DFT results

N substituting for O, with H added, near the a-Al2O3/a-InGaZnO4 interface, a-InGaZnO4 side of interface 1, d = 2.5 Å | HISS (remark: one site in one model; includes a wider rearrangement of the stack; the passivant doesn't stay bonded at the defect; an unsure charge correction; not checked against measurements) | passivation reaction energy referenced to H2 molecules, with the Fermi level at mid-gap of amorphous InGaZnO4 (negative = exothermic) -1.85 eV
Al(C2H5)I2* → Al(C2H5)I* + I* on D0₂₃-ZrAl3(110), Al-terminated | harmonic transition-state theory on RPBE//rev-vdW-DF2 | log10 of the forward rate constant in s⁻¹ at 200 °C 11.8 | log10 of the forward rate constant in s⁻¹ at 300 °C 12.0 | log10 of the forward rate constant in s⁻¹ at 400 °C 12.1 | log10 of the reverse rate constant in s⁻¹ at 300 °C, per site at unit coverages 8.3 | log10 of the reactive sticking probability at 300 °C 0.0
first transition state in aqueous cleavage of the Si-C bond of Si(OH)F2-CH3 (cluster model of a low-k organosilicate) by NH2O⁻, 3 further explicit waters, etchant at 1 mol/L, associative path; at this point: 2 Si-O bonds form and H transfer | ωB97M-V/SMD//B3LYP-D4 | Wiberg bond order (WBO) of the silicon–carbon bond to the leaving group 0.75 | intrinsic atomic orbital (IAO) charge on the Si center 1.83 e | intrinsic atomic orbital (IAO) charge of the departing carbon -0.93 e
bare InP (110) substrate, surface In atom (bonded to 3 P, and to O of the adsorbate; 0.4 Å below the adsorbate-free surface's top heavy atom) beside intact adsorbed RuO4, areal coverage of 0.68 per square nanometer | r2SCAN+rVV10 (remark: partly dissociated, with a bond stretched by over 18%; at best metastable, as a reacted form is lower) | shortest In–P bond length 2.54 Å | max. In-P bond distance 2.55 Å | bond length between surface In and adsorbate O 2.17 Å